DFT results

With EV93, we obtain for Zn substituting for Mg (4-fold site) in CuMg2Sc (P4mm, No. 99) (5% Zn-doped) a DOS within ~0.4 eV of EF of 0.621 states/eV per atom.

Calculations on a neutral Bi vacancy (site 3 of 3) in Ba2CaPd3Bi4 (P-4m2) (30-atom cell) with HISS yield a DOS within ~0.4 eV of EF of 0.388 states/eV per atom.

With r2SCAN, we obtain for FeMn2S4 (Cm, No. 8) a DOS within ~0.4 eV of EF of 0.457 states/eV per atom and a largest local magnetic moment (spin contribution) of 3.862 Bohr magnetons.

With r²SCAN+D3(BJ)+SOC, we obtain for a neutral In-on-Zn antisite in Ag3Zn3In (P63/m) (28-atom cell) a DOS within ~0.4 eV of EF of 0.221 states/eV per atom.

With r2SCAN, we obtain for Te substituting for Bi (site 2 of 2) in La6As2SbBi3 (P-1) (1 in 9) a DOS within ~0.4 eV of EF of 0.162 states/eV per atom.

Calculations on a neutral Mo-on-W antisite in Mo5NbW2 (I4/mmm, No. 139) (32 atoms/cell) with rMS-RPBEl yield a DOS within ~0.4 eV of EF of 0.493 states/eV per atom.

With MS-B86bl, we obtain for Hf substituting for Nb in NbPd2Al3 (P4/mmm) (1 in 4) a DOS within ~0.4 eV of EF of 0.366 states/eV per atom.

With HSE06, we obtain for C substituting for N (next to 3 Al and 1 Mo) in MoAlN2 (P3m1) (12.5% C) a DOS within ~0.4 eV of EF of 0.359 states/eV per atom.

Calculations on V6Ni3Pt (Amm2) with SOGGA yield a DOS within ~0.4 eV of EF of 0.943 states/eV per atom.

With r2SCAN, we obtain for Ga4Ni3RuY2 (P-4m2, No. 115) a DOS within ~0.4 eV of EF of 0.543 states/eV per atom.

Calculations on Ta substituting for Hf (3-fold site) in Hf4BiAsP2 (P-6m2) (1 in 16) with HSE06 yield a DOS within ~0.4 eV of EF of 0.198 states/eV per atom.

With LDA, we obtain for Hf2N (dihafnium nitride) (P-3m1, No. 164) a DOS within ~0.4 eV of EF of 0.689 states/eV per atom.